r²SCAN gives Ca2Zn2SeS3 [C2] a ⟨d⟩ from the Ca site to its 4 NNs of 2.790 Å.
r²SCAN predicts that Ag2CaSiSSe3 [Cm] has a ⟨d⟩ from the Ca site to its 4 NNs of 2.883 Å.
r²SCAN gives Ag1 Ca2 In1 S4 [Cm, no. 8] a ⟨d⟩ from the Ca site to its 4 NNs of 2.736 Å.
GGA-PBEsol gives Al2 Ca1 Se1 Te3 [P1, no. 1] (remark: doubtful: the cells may differ in a second way, such as a distortion that only some of them made, so their differences needn't come from the stated change) a ⟨d⟩ from the Ca site to its 4 NNs of 3.116 Å.